Computed values

Calculations on Cl6FeK2Ni [C2] with PBEsol+SOC (remark: doubtful: the cell and its end members may not have kept one structure) yield an energy of mixing from KFeCl3 and KNiCl3 in the C2/m structure of -14.18 meV/atom.